Calculated properties

Crystal, System, Method, Remark, QCC C_Q for Zn-67 [MHz]
low-density amorphous InGaZnO4 (5.24 g/cm³), "Zn atom (bonded to 4 O; 3.61 Å from the defect) at an O vacancy (charge 0; the missing O was bonded to 2 Ga and 1 Zn; nearest metals Ga at 1.7 Å, Ga at 1.8 Å, Zn at 1.9 Å, Zn at 2.9 Å and Zn at 3.6 Å)", HSE06 on r²SCAN geometries, "such values missed their lab check; a learned potential made the glass; the sign means little, as η is near 1", 14.5